Computed values

At the PBEsol on HSE06 geometries level, Rh on Zn's site in wurtzite ZnO (P63mc) (charge 0, spin 3/2, about C3v symmetry, nucleus: Zn with 4 O at 1.96 to 1.98 Å, 3.24 Å from the atom with the most spin, mean of 3 alike) shows an eQV_zz/h (⁶⁷Zn) of 3.29 MHz and a site spin magnetisation (Voronoi-cell integration) of 0.006 electrons.